Computed values

1. C14 Be$_{2}$W (P6$_{3}$/mmc, No. 194), neutral missing W atom, 36-atom simulation cell, Be-rich chemical potentials: r2SCAN formation energy 3.41 eV
2. B1 PuSb: r2SCAN density of states within about 0.2 eV of the Fermi level 2.550 states/eV per atom, mean Fermi velocity 1.012 10⁵ m/s, spin polarisation near the Fermi level 97.52 %, largest spin moment on one atom 5.106 μB [experimental value: ordered moment 0.75 μB (NaCl type, for Pu, ferromagnetic phase)]
3. HfZr$_{4}$TiN$_{6}$ (P3m1, No. 156), O substitutional on N (site 1 of 6), on 1 of 18 sublattice sites: PBEsol density of states within about 0.4 eV of the Fermi level 0.342 states/eV per atom
4. ordered NbSe$_{1.5}$Te$_{0.5}$ (P-6m2, No. 187), neutral missing Te atom, 36-site supercell, all Δμ = 0 relative to the elemental phases: r2SCAN+D3(BJ) formation energy 0.96 eV
5. CoCu$_{2}$Al$_{2}$ (I4mm, No. 107), Ni substitutional on Co, on 1 of 5 sublattice sites: HSE06 (remark: doubtful: it includes the strain energy of another functional's geometry) substitution energy -0.95 eV
6. Nb$_{4}$VGa$_{3}$ (I4/mcm, No. 140): r2SCAN volume 16.2 Å³ per atom
7. VWGe$_{4}$(110) (P4/mmm, No. 123), film thickness 9.3 Å: PBEsol+DMFT largest lasting moment of a d shell in the paramagnet 1.829 μB, largest instantaneous moment of a d shell 2.570 μB
8. CdHg$_{2}$Se$_{2}$Te(110) (Cmc2$_{1}$, No. 36), film thickness 6.6 Å: r2SCAN+D3(BJ)-ATM computed band gap 1.55 eV
9. In3GaAs4 (Pmm2), Pb substituting for In (site 2 of 2), 1 in 12: r2SCAN computed gap between filled and empty levels 0.000 eV
10. MnIr$_{2}$Ga$_{4}$ (C2/m, No. 12): PET-OMat-S (machine-learned potential) volume 15.5 Å³ per atom
11. In$_{3}$Sb$_{2}$(10-10) (P-3m1, No. 164), film thickness 12.7 Å: HSE06 computed band gap 0.00 eV
12. ordered Cd$_{0.625}$Hg$_{0.375}$Se$_{0.75}$Te$_{0.25}$ (P1, No. 1): HSE06 computed widest gap near the Fermi level 0.697 eV, computed gap between filled and empty levels 0.697 eV
13. B1 ZnO, vanadium substitutional on Zn, doped with 12.5% vanadium: BLYP (remark: doubtful: the moment doesn't fit the electron count, so bands are partly filled on this k-mesh) net spin moment of the cell 2.837 μB, largest spin moment on one atom 2.543 μB
14. CaBi2ZrO6 (R3), Sn substituting for Bi (site 2 of 2), 1 in 8: SOGGA (remark: doubtful: it includes the strain energy of another functional's geometry) substitution energy 0.44 eV
15. La$_{2}$Pt$_{3}$Zn$_{2}$ (P2$_{1}$/m, No. 11), Li substitutional on Zn, on 1 of 8 sublattice sites: PET-OMAD-S (machine-learned potential) substitution energy 0.15 eV
16. Pd$_{4}$PtNiGe$_{3}$ (P1, No. 1), neutral Pt antisite on the Ge site (site 3 of 3), 27-site supercell, all Δμ = 0 relative to the elemental phases: r2SCAN+SOC (remark: doubtful: it includes the strain energy of another functional's geometry) formation energy 2.79 eV
17. LaSnO, (100)-oriented slab, with a thickness of about 10 Å, orientation given in the ordered crystal's own axes: PBEsol+U (remark: doubtful) density of states within about 0.2 eV of the Fermi level 0.239 states/eV per atom
18. Ga3AlBAs5 (Imm2), Pb substituting for Al, 1 in 5: PBEsol substitution energy 2.15 eV
19. Zr$_{3}$SiS$_{8}$ (P-3m1, No. 164): r2SCAN+rVV10 formation energy -1.50 eV per atom
20. GeCu$_{2}$O$_{4}$ (Fddd, No. 70), W substitutional on Cu, on 1 of 8 sublattice sites: PBEsol (remark: doubtful: the moment doesn't fit the electron count, so bands are partly filled on this k-mesh) net spin moment of the cell 1.125 μB, largest spin moment on one atom 0.543 μB
21. Ga$_{3}$Al$_{2}$NP$_{4}$, (010)-oriented slab, thickness ≈ 8 Å, indices referred to the ordered cell, As substituted for the outermost P: PBEsol ionization potential 5.41 eV
22. ordered Cs$_{0.5}$K$_{0.5}$InPb (P4mm, No. 99): PBEsol (remark: doubtful) density of states within about 0.4 eV of the Fermi level 0.207 states/eV per atom
23. La$_{2}$Pd$_{4}$P$_{3}$(100) (I-4m2, No. 119), film thickness 4.2 Å: r2SCAN work function 3.87 eV
24. YRhF6 (R-3): r2SCAN lattice constant a 5.273 Å, lattice constant c 14.60 Å
25. BaZrO$_{3}$(11-20) (R-3c, No. 167), film thickness 5.9 Å: PBEsol electron affinity 1.18 eV
26. Ca$_{3}$Ag$_{4}$Al$_{7}$ (P-1, No. 2), neutral missing Ag atom (6-fold site), simulation box of 28 atoms: HSE06 density of states within about 0.4 eV of the Fermi level 0.318 states/eV per atom
27. AgIn$_{2}$PSe$_{2}$(100) (I-4m2, No. 119), film thickness 6.3 Å: MS1 computed band gap 0.00 eV
28. dehydroxylated pyrophyllite (Al2Si4O11) (P-1), sheet, 2 layers: HSE06+D3 computed band gap 6.22 eV
29. NaBiZr$_{2}$O$_{6}$ (R3, No. 146): HSE06 lattice constant a 5.724 Å, lattice constant c 14.42 Å
30. MoO$_{3}$-II (P2$_{1}$/m, No. 11), Y substitutional on Mo, on 1 of 8 sublattice sites: r2SCAN (remark: doubtful: it includes the strain energy of another functional's geometry) substitution energy 1.92 eV
31. Hf$_{5}$Rh$_{4}$Zn(101) (P4/mmm, No. 123), film thickness 12.9 Å: HSE06 work function 4.10 eV
32. AuAl$_{8}$ (I4/mmm, No. 139): EAM (force field) bulk modulus 81 GPa